{"compound": "InGaZnO₄ (amorphous)", "system": "O atom (bonded to 1 In, 1 Ga and 1 Zn; 2.33 Å from the defect) at interstitial H (charge +1; as a hydroxyl; nearest metals Ga at 2.4 Å, Zn at 2.4 Å, Zn at 2.5 Å, Zn at 2.8 Å and Ga at 2.9 Å)", "method": "HSE06 on r²SCAN geometries", "remark": "such values missed their lab check; a learned potential made the glass", "¹⁷O NMR quadrupolar coupling parameter C_Q [MHz]": 5.15}